According to PBEsol (partly with r2SCAN force constants) + T-matrix and Boltzmann transport, Ge on Be's site in wurtzite BeO (P63mc) (charge +2, no free-carrier scattering, 1e20 defects/cm³) (remark: the same calculation in r2SCAN missed its lab check on dopants that give free carriers; the defect's scattering is probably a little low) has a lattice thermal conductivity perpendicular to the c axis at room temperature of 157 W/(m·K) and a c-axis lattice thermal conductivity κ$_L$ at room temperature of 159 W/(m·K). At the PBE0-D3(BJ) level, the gas-phase reaction AlMe2(NH2) → AlMe2 + NH2 shows a R(Al-N_LG) in the reactant, LG = leaving group of 1.774 angstrom, a sum of Wiberg-Mayer bond orders to the leaving ligand of 0.97, a relaxed force constant of the breaking bond of 379 N/m, a total Bader charge of the departing ligand in the reactant complex of -0.82 e and an electronic dissociation energy to unrelaxed fragments of 459 kJ/mol. According to HSE06 on r2SCAN geometries, an O atom (bonded to 1 In, 1 Ga and 1 Zn; 2.90 Å from the defect) at an O vacancy holding one H (charge +1; as H on metal; the missing O was bonded to 3 Ga; nearest metals Ga at 1.8 Å, Ga at 2.3 Å, Ga at 2.8 Å, Ga at 3.0 Å and Ga at 3.1 Å) in non-crystalline In–Ga–Zn oxide with [In]:[Ga]:[Zn] = 1:4:1 (remark: such values missed their lab check; a learned potential made the glass) has a ¹⁷O quadrupole coupling C_Q (eQV_zz/h) of 5.85 MHz. According to r2SCAN+rVV10 with HSE06 band edges, a titanium atom occupying a tin lattice site in α-SnO (remark: a further charge may be stable; this method missed its lab check) has a highest stable charge q of 1 e and a lowest thermodynamically stable charge state of 0.00 e. At the PBEsol level, TiIrGe (Pnma, no. 62) (r2SCAN structure, axes b < a < c) shows an a-axis ρ₀λ figure of merit in the constant-mean-free-path approximation of 21.9 ×10⁻¹⁶ Ω m², a ρλ along the b axis at constant λ of 19.8 ×10⁻¹⁶ Ω m², a product of bulk resistivity and electron mean free path for current along c, with constant mean free path of 12.5 ×10⁻¹⁶ Ω m² and a ρ·λ (constant-MFP model, with ρ taken as 3/Tr σ) of 17.0 ×10⁻¹⁶ Ω m². At the HSE06 on r2SCAN geometries level, an O atom (bonded to 2 In, 1 Ga and 1 Zn; to 1 In, 1 Ga and 1 Zn without the defect; 3.18 Å from the defect) at an O vacancy (charge 0; the missing O was bonded to 2 In and 2 Zn; nearest metals Zn at 1.6 Å, Zn at 1.9 Å, In at 2.1 Å, In at 2.5 Å and Ga at 3.4 Å) in non-crystalline In–Ga–Zn oxide with [In]:[Ga]:[Zn] = 2:1:1 (remark: such values missed their lab check; a learned potential made the glass) shows a ¹⁷O quadrupole coupling C_Q (eQV_zz/h) of -3.24 MHz. According to rev-vdW-DF2, CH$_3$ adspecies on the Si termination of tetragonal MoSi$_2$(112) (remark: this method missed its lab check on binding energies) has a harmonic Gibbs free energy of adsorption at 10 Pa and 200 °C of -1.60 eV, a harmonic Gibbs free energy of adsorption at 10 Pa and 300 °C of -1.36 eV and a harmonic Gibbs free energy of adsorption at 10 Pa and 400 °C of -1.13 eV. At the PBEsol ΔSCF on HSE06 geometries level, a Si atom (bonded to 1 H at 1.46 Å and 3 O at 1.61 to 1.62 Å; bonded to the added H; 2.9 Å into the amorphous SiO2 from the SiO2/HfO2 interface nearest the channel's upper face) at interstitial H (charge -1; 2.2 Å into the amorphous SiO2 from the Si/SiO2 interface at the channel's upper face) in a stack of Si(001)/SiO$_2$/HfO$_2$ stack (remark: atoms' shifts narrowly missed their lab check; one small model of the interface; includes a wider rearrangement of the stack; the frozen core made Si's shifts 12% too large in test molecules) shows a Si 2p core-level shift relative to the same atom in the defect-free structure of -0.33 eV, a Si 2p core-level shift in the initial-state approximation, with respect to the same atom in the absence of the defect of -0.36 eV and a final-state (screening) contribution to the Si 2p binding energy shift relative to the same atom in the defect-free structure of 0.03 eV. At the r²SCAN level, Co at the Σ5 (210)[001] symmetric tilt grain boundary in fcc Cu (one solute atom per 0.86 nm²) (remark: only its sign was checked against measurements) shows a solute-induced change in the work of separation per solute atom in the Rice-Wang model, lowest-energy site on either fracture surface (negative = embrittling) of -0.02 eV and a ΔW$_{sep}$ (solute at its lowest-energy fracture-surface site) of 0.00 J/m². According to r2SCAN+rVV10//rev-vdW-DF2, splitting of Hf(HBr)(NH$_2$)Br* into Hf(NH$_2$)Br* + HBr* on the mixed hafnium/nitrogen-terminated HfN(100) surface (remark: the same calculation in rev-vdW-DF2 missed its lab check; the program warned about an electronic state; freeing the products takes more than this barrier; only an estimate, as no saddle converged; a reactant or product has no intact minimum) has an E$_a$ from the adsorbed reactant of 0.14 eV. According to PBE0-D3(BJ), the gas-phase reaction Ge2H6 + NH3 → GeH2(GeH3)(NH2) + H2 (remark: not checked against measurements) has a heat of reaction at 298 K (ΔH, negative if exothermic) of 23.3 kJ/mol and a ΔS(298 K, 1 bar) for the reaction of -11 J/(mol K). At the RPBE//rev-vdW-DF2 level, the fragmentation of a C6 chain adsorbed on Ir(111) into surface-bound CCCC and C2 (chain-C6: a chain of bare carbon atoms) shows an E$_a$ from the adsorbed reactant of 2.24 eV.